Computed values

At the optB88-vdW on rev-vdW-DF2 geometries level, an ordered monolayer of the thiol C8H18S (R-SH → RS* + ½ H2, R = octyl) on Cu(111) (clean surface) (1-molecule cell, 4.55 molecules/nm²) (remark: this kind of calculation missed its lab check; without the metal adatoms that real thiolates bind; such changes were mostly too negative; noisy by about 0.05 eV) shows a change in work function on coating of -1.04 eV.
At the BEEF-vdW on rev-vdW-DF2 geometries level, an ordered monolayer of the thiol C12H10S (R-SH → RS* + H*, R = biphenyl-4-yl, H* on a surface anion) on bare α-Al2O3(0001) (3.41 molecules per nm², 2 per cell) (remark: this kind of calculation missed its lab check; such changes were mostly too negative) shows a change in work function on coating (the step in the vacuum level, with no band bending) of 0.69 eV.